an O vacancy in a stack of monoclinic HfO2(001) between Ti3AlC(001) electrodes, 4.1 Å from the electrode's outer plane at interface 1, in the monoclinic HfO2, at a site bonded to 4 Hf, 7.5×10¹³ per cm²; r²SCAN (remark: one site in one model; only its sign was checked against measurements); shift in electron barrier height (positive if the EWF increases): 0.02 eV
Al3Sc (L12, Cu3Au structure type), Σ5 (310)[001] symmetric tilt GB, Ag on Al site, most stable site, one solute atom per 1.06 nm²; r²SCAN; smallest Ag-Al spacing around the Ag solute: 2.67 Å; smallest Ag-Sc spacing around the Ag solute: 3.09 Å; V_Voronoi of the Ag solute: 16.9 Å³
Al2Pt (space group Fm-3m), fluorite-type structure, in biaxial tension in (100), equal strains in the plane, free along its normal; GGA-PBEsol (remark: past the first instability in r2SCAN); average biaxial true stress at 12% equibiaxial strain: 18.0 GPa; average biaxial true stress at 14% equibiaxial strain: 19.7 GPa; average biaxial true stress at 16% equibiaxial strain: 21.1 GPa; average biaxial true stress at 18% equibiaxial strain: 22.3 GPa; average biaxial true stress at 20% equibiaxial strain: 23.1 GPa; average biaxial true stress at 22% equibiaxial strain: 23.5 GPa
gaseous SiF2(OiPr), name: difluoro(isopropoxo)silicon; binary-encounter-Bethe (BEB) theory on G0W0 levels//ωB97X-D3(BJ) (remark: not checked against measurements); total cross section for ionization by electron impact at 10 eV: 0.0328 Å²; total cross section for ionization by electron impact at 12 eV: 0.194 Å²; total cross section for ionization by electron impact at 15 eV: 1.01 Å²; total cross section for ionization by electron impact at 20 eV: 3.73 Å²; total cross section for ionization by electron impact at 30 eV: 8.50 Å²; total cross section for ionization by electron impact at 50 eV: 13.0 Å²
AlTi2C (space group P6_3/mmc), He_i migration; r²SCAN+rVV10 on rescaled r²SCAN geometries (remark: not checked against measurements); migration barrier for 3D diffusion without ZPE correction: 3.97 eV; 3D diffusion barrier with r2SCAN zero-point correction: 4.03 eV
the aqueous conversion of [Cu(C2H6O2)(H2O)2]⁺ (distorted T-shaped, singlet, ligand bound by 1 alcohol OH, protonated at alcohol O and coordinated alcohol O) to [Cu(C2H6O2)(H2O)]⁺ (T-shaped, singlet, ligand bound by 2 alcohol OH, protonated at coordinated alcohol O ×2), balanced by liquid water; ligand, in any protonation state: ethylene glycol; LC-ωPBE-D3(BJ)/SMD//B3LYP-D4 with no outer waters (remark: not checked against measurements); ΔG⦵ at 25 °C: -8.3 kJ/mol
the reaction CF3CHO* → CF3CO* + H* on Ir(111) precovered with 2.9 I per nm², 1.03 nm² cell; harmonic transition-state theory on optB88-vdW//rev-vdW-DF2 (remark: the same calculation in rev-vdW-DF2 missed its lab check on clean surfaces' barriers; only an estimate, as no saddle converged); log10 of the forward rate constant in s⁻¹ at 200 °C: 11.9; log10 of the forward rate constant in s⁻¹ at 300 °C: 12.1; log10 of the forward rate constant in s⁻¹ at 400 °C: 12.2; log10 of the reverse rate constant in s⁻¹ at 300 °C, per site at unit coverages: 7.2
wurtzite GaN, (S_N–H_i) defect complex, net spin 1 μB at charge +1 and 0 μB at charge 0, in a metastable form at charge +1; DD-r²SCAN (remark: one charge is never the lowest (negative U); the pair isn't bound at some charges; from an extrapolated curve; such barriers missed their lab check, and real ones can be far lower); classical barrier to electron trapping by the defect in charge state +1, from configuration-coordinate curves: 0.21 eV
hydroxylated α-cristobalite SiO2(101) (single silanols, 4.9 OH/nm²), reaction O-Si(SiCl3)Cl2* + H2O → O-SiCl2(OH)* + SiHCl3 (co-reactant's ligand exchange; following O-H* + Si2Cl6 → O-Si(SiCl3)Cl2* + HCl; the grafted Si is bonded to one O of the surface; SiCl3 = trichlorosilyl), 1.63 nm² cell; RPBE//r²SCAN+rVV10 (remark: not checked against measurements; other bonds change too); reaction energy with reactants and products at infinite separation: -1.16 eV; reaction energy from isolated reactants to adsorbed products (before desorption): -0.90 eV; desorption energy E_des of the gaseous product: -0.26 eV
hydroxylated wurtzite ZnO(0001) surface with 5.6 OH per nm² in bridge sites, O atom (bonded to O and 2 Zn of the surface) of adsorbed atomic O, coverage 0.92 per nm²; r²SCAN ΔSCF on r²SCAN+rVV10 geometries (remark: not checked against measurements; the slab has an unscreened polarization field; a bond of the surface opens); initial-state contribution to the O 1s core-level shift relative to O bonded to 2 H in gas-phase H2O: -1.21 eV
aminated monoclinic HfO2(001), with 3.8 bridging NH2 and 3.8 bridging OH per nm², Cl atom (bonded to Cl, and to N and Hf of the surface) of intact adsorbed Cl2, coverage 0.95 per nm²; r²SCAN ΔSCF on r²SCAN+rVV10 geometries (remark: its lab check passed, but had no case like this; the surface is metastable, as it has a lower form; at best metastable, as a reacted form is lower; a bond of the surface opens; less sure, as electrons probably drifted into a level that the hole pulls down); E_B(Cl 2p3/2) (adsorbate-free surface E_vac = 0, calibrated to one experimental line): 204.32 eV
H3PO4-induced Si-Cl cleavage in Si(SiH3)3-Cl (halogen-etched Si cluster model, aqueous), 3 further explicit waters, etchant at 1 mol/L, associative path; ωB97M-V/SMD//B3LYP-D4 (remark: this method missed its lab check; rough, as its top isn't a saddle); maximum Gibbs energy rise from the reactants or any minimum to a later transition state at 25 °C: 52.3 kJ/mol; log10 of the per-bond transition state theory rate in s⁻¹ at 25 °C in 1 M etchant: 3.6; log_10 of the per-bond second-order Eyring rate constant (M⁻¹ s⁻¹) at 25 °C in the dilute limit: 3.6
aqueous-phase silicon–carbon bond oxidation of Si(OSiH3)2(OH)-CH3 (a model cluster for a low-dielectric-constant organosilicate) with H2O2 as the oxidant, 3 further explicit waters, etchant at 1 mol/L, multistep oxidation; PBE0-D3(BJ)/SMD//B3LYP-D4 (remark: this method missed its lab check); complexation free energy at 25 °C (reactant complex minus separated reactants): 22.6 kJ/mol; G_rel of the intermediate (adduct, 25 °C, separated reactants as reference): 107.0 kJ/mol; relative Gibbs free energy of transition state 2 vs. separated reactants, C–O bond forming, Si–C and O–O bonds breaking and H transfer, at 25 °C: 162.3 kJ/mol; ΔG(separated reactants → product complex) at 25 °C: -302.9 kJ/mol
loss of one H atom from adsorbed HCO to the surface, forming CO* and H*, on Si-terminated Mo5Si3(110); optB88-vdW//rev-vdW-DF2 (remark: the same calculation in rev-vdW-DF2 missed its lab check); intrinsic activation energy of the surface step, from the adsorbed reactant: 0.77 eV
alpha-phase Al2O3 with a clean exposed (1-102) plane, ordered monolayer of the carboxylic acid C7H6O2 (R-COOH → RCOO* + H*, R = phenyl, H* on a surface anion), 4.11 molecules per nm², 2 per cell; rev-vdW-DF2 (remark: not checked against measurements); ΔE_rxn per molecule (vs uncoated surface + gas, negative if favourable): -3.28 eV; energy change per unit area on reaction of the gas with the uncoated surface (negative if energy is released): -13.5 eV/nm²
hydrogen-passivated Ge(100)-2×1 surface with one hydrogen atom on each dimer atom, etch step (*Ge)2GeI2 + HI(g) → (*Ge)GeI3 + *GeH (HI breaking the Ge-Ge back bond; once the site has reacted with 1 HI), 1.28 nm² cell; transition-state theory on RPBE//r²SCAN+rVV10 (remark: r2SCAN+rVV10 missed its lab check on barriers; a lower path may exist); log10 reaction rate (s⁻¹ per free site, from gas, 1 Torr, 25 °C): -23.3; log10 reaction rate (s⁻¹ per free site, from gas, 1 Torr, 250 °C): -12.0; log10 reaction rate (s⁻¹ per free site, from gas, 1 Torr, 600 °C): -5.9
near-interfacial O_i defect in an a-HfO2/a-InGaZnO4 stack, 3.2 Å into the amorphous HfO2 from interface 2, bonded to 1 Hf + 1 O at charge +2, bonded to 1 Ga + 2 In + 1 Zn at charge -2; HISS (remark: one site in one model; a metastable level in HSE06; the defect moves or rebonds away from this site; its depth differs with its charge; the same calculation in HSE06 missed its lab check); thermodynamic transition level ε(0/-1) relative to the valence band maximum of amorphous InGaZnO4: 3.40 eV
NbC (space group Fm-3m), Pt migration by the interstitial mechanism; RPBE on r²SCAN geometries (remark: not checked against measurements; the ideal crystal is unstable in this method); migration barrier in all three dimensions: 3.03 eV; highest saddle-point energy along the Pt diffusion path relative to bulk Pt: 10.05 eV; energy cost of the true interstitial over the most stable form, where it replaces a host atom on its site: 1.13 eV; E_m for the direct interstitial mechanism, solute never residing on a host site: 1.90 eV
amorphous 1:4:1 indium-gallium-zinc oxide, O atom (neighbours Ga at 1.82 Å (which has 4 O), Ga at 1.87 Å (4 O), Ga at 2.19 Å (5 O); 2.62 Å from the defect) at an O vacancy (charge +2; the missing O was bonded to 2 Ga and 1 Zn; nearest metals Ga at 1.6 Å, Ga at 2.4 Å, Zn at 2.7 Å, Ga at 3.0 Å and Ga at 3.5 Å), 1 eV broadening, energy scale calibrated to ZnO's measured peak; r²SCAN with half a core hole (remark: such values missed their lab check; a learned potential made the glass; includes a lasting rearrangement of the glass); rising-edge energy at 0.25 Mb in the O K-edge absorption spectrum: 532.53 eV; O K-edge absorption centroid position in the 528–548 eV window: 538.98 eV; energy of the 1st of 3 peaks in the oxygen K-edge X-ray absorption spectrum: 533.9 eV; energy of the 2nd of 3 maxima in the oxygen K-edge X-ray absorption spectrum: 536.2 eV; O K-edge absorption peak energy (3rd of 3 peaks): 539.6 eV
amorphous Ga-Zn oxide (Ga:Zn = 2:1), Ga atom (bonded to 4 O; 2.68 Å from the defect) at interstitial H (charge +1; as a hydroxyl; nearest metals Ga at 2.4 Å, Zn at 2.5 Å, Zn at 2.6 Å, Ga at 2.7 Å and Ga at 3.0 Å); HSE06 on r²SCAN geometries (remark: such values missed their lab check; a learned potential made the glass; includes a lasting rearrangement of the glass); ⁷¹Ga quadrupole coupling C_Q (eQV_zz/h): 19.9 MHz
amorphous 1:1:2 indium-gallium-zinc oxide, In atom (neighbours O at 2.10, 2.12, 2.23, 2.24 and 2.26 Å; nearest metal Ga at 3.11 Å; 1.98 Å from the defect) at an O vacancy with one H 3.6 Å away (charge 0; as H on metal; the missing O was bonded to 1 In, 1 Ga and 2 Zn; the metals nearest to the vacant site are In at 2.0 Å, In at 2.0 Å, Zn at 2.1 Å, Ga at 2.6 Å and Zn at 3.3 Å); HSE06 on r²SCAN geometries (remark: a learned potential made the glass; it may ionize in a larger cell; this form is never the stable one in HSE06); atomic s spin population ρ_s in the PAW sphere: 0.053 electrons; n_p↑ − n_p↓ within the atomic PAW sphere: 0.031 electrons; d-orbital spin population in the atom's PAW sphere: 0.010 electrons
hydrogen-modified silicon (100) (starting surface: clean, p(2×2) asymmetric dimers, amount added: 6.8 atoms/nm²), recoil ejection of SiH from the surface, kick along the outward normal to the group SiH as a whole, which has 3 Si-Si bonds to the surface and whose Si lies 1.40 Å below the highest atom, 1.18 nm² cell at 0 K; HSE06 on r²SCAN geometries (remark: the same calculation in r2SCAN missed its lab check on differences between elements' cohesive energies); rigid separation energy of neutral SiH from the surface (no atoms relaxed): 7.18 eV
Al2Cu (space group I4/mcm), pair of substitutional manganese (replacing copper) and interstitial nitrogen atoms, θ phase structure, 96-site supercell; RPBE on rescaled r²SCAN geometries (remark: not checked against measurements; the functionals find different magnetic states; may not be converged with the k-mesh; only an order of magnitude, with no vibrational entropy); base-10 logarithm of the mass-action constant for pair formation at 100 °C (dilute solution, concentrations per host atom): 1.9; base-10 logarithm of the mass-action constant for pair formation at 400 °C (dilute solution, concentrations per host atom): 1.7
an As dangling bond (backed by two Ga) near the interface of Al2O3 on As-terminated GaAs(001), 0.7 Å into the GaAs from interface 1, the upper As-terminated (001) face of GaAs against Al2O3, total charge 0, reaction: among the atoms of As• + NH3, a step that breaks As-As, Al-N and N-H and forms As-N, As-H and Al-N; RPBE (remark: one path at one site in one model; a more direct path may be much lower; not checked against measurements); relative energy of the transition state (zero: separated neutral dangling bond and NH3 gas molecule): 2.68 eV
displacement of 3 H2O from [Zr(OH)2(H2O)6]²⁺(aq) by C3H4O4(aq) to form [Zr(C3H3O4)(OH)(H2O)4]²⁺(aq), ligand, in any protonation state: malonate; ωB97M-V/SMD//B3LYP-D4 with 12 explicit outer waters plus a DLPNO-CCSD(T) correction found without them (remark: not checked against measurements, and ωB97M-V/SMD's mean absolute error on binding constants is 2.5 log units); log_10 K (25 °C): 3.7
Mg_Ta in a-Ta75Si25, mean over sites; PBEsol on r²SCAN geometries (remark: not checked against measurements; a learned potential made the glass; sites were chosen for an easy hop of the host's atom); E_b(solute–V_Ta), neighbouring pair, positive for attraction: 0.37 eV
amorphous oxide of In and Ga in the atomic ratio 1:5, O atom (bonded to 3 Ga; 2.84 Å from the defect) at an O vacancy with one H 3.2 Å away (charge -1; as H on metal; the missing O was bonded to 3 Ga; the metals nearest to the vacant site are Ga at 1.6 Å, In at 1.8 Å, Ga at 2.1 Å, Ga at 3.1 Å and Ga at 3.4 Å); r²SCAN (remark: not checked against measurements; a learned potential made the glass; metals trap two of the electrons, and in HSE06 such forms are almost never as stable as charge +1; without the cell's charged background, about 0.2 eV higher per unit of positive charge; with the core hole its sign may differ); O 1s binding energy shift in the initial-state approximation, relative to the O mean in the pristine film: 0.67 eV; O 1s binding energy shift in the initial-state approximation, relative to the same atom without the defect: 0.42 eV
aqueous hydrolysis by water of the Sn-O bond in the tin silicate cluster model SnF3-OSi(OH)3, 3 further explicit waters, in pure water, hydrolysis; r²SCAN-D4/SMD//B3LYP-D4 (remark: this method missed its lab check; the change with temperature is unreliable; the metal has fewer neighbors than in many solids, so may react far more easily than its film; the metal may hold too few waters; ωB97M-V's barriers on metals are below measured ones; forms with a further bridge, which can be much lower, were left out); decadic logarithm of the Eyring–Polanyi rate per bond in s⁻¹ at 80 °C in neat water: 3.6; decadic logarithm of the Eyring–Polanyi rate per bond in s⁻¹ at 160 °C in neat water: 5.3
Ru (space group P6_3/mmc), decohesion at a (0001) layer of iron atoms substituting for ruthenium, 3.95 Fe per nm² or 1 per 4 primitive cells of the plane, neutral cell, cut between atomic planes 2.13 Å apart; r²SCAN; maximum atomic moment m_max at a rigid cleavage opening of 2.2 Å: 3.18 μ_B; maximum atomic moment m_max in the large-separation limit of rigid cleavage: 3.17 μ_B
NiSi(010) (clean surface, Pnma indexing, b = shortest axis), C atom (bonded to 2 H, C and Zn) of intact adsorbed ZnEt2, coverage 0.44 per nm²; r²SCAN ΔSCF on r²SCAN+rVV10 geometries (remark: not checked against measurements; the thin slab distorts; the surface is metastable, as it has a lower form; at best metastable, as a reacted form is lower); core-level C 1s binding-energy shift (relative to C bonded to 2 H, C and Zn in gaseous ZnEt2, after adding the adsorbate-free surface's work function): -1.61 eV; initial-state part of the C 1s shift (relative to C bonded to 2 H, C and Zn in gaseous ZnEt2, after adding the adsorbate-free surface's work function): 0.98 eV; final-state (screening) part of the C 1s shift (relative to C bonded to 2 H, C and Zn in gaseous ZnEt2, after adding the adsorbate-free surface's work function): -2.59 eV
amorphous InGaZnO4 surface model (OH coverage = 6.9 nm⁻²), band of the Al-O stretch of O bonded to Al, Ga and Zn (mixed with the skeletal bend at Ga bonded to five O; one mode per cell) at the reacting site before the step O-AlMe(OiPr)* + H2O → O-Al(OH)(OiPr)* + CH4 (earlier: AlMe2(OiPr) monomer binds at O-H and loses Me as CH4), 1.2 nm² cell; rev-vdW-DF2 (remark: one small patch, and a learned potential made the glass); bond length averaged over the stretching bonds: 1.775 Å
(0001) face of beta-Si3N4 carrying 6.0 NH2 sites and 6.0 NH sites per nm², band of the rock of CH3 bonded to Si (mixed with the bend of NH bonded to two Si; the 3rd highest in wavenumber of 3 such; one mode per cell) at the reacting site after the step N-H* + SiMe3Cl → N-SiMe3* + HCl, 1.5 nm² cell; GGA-PBEsol (remark: not checked against measurements; the product may have lower forms; less sure, as it couples to atoms that were held); IR intensity per cell from the dynamic dipole normal to the surface: 0.4 km/mol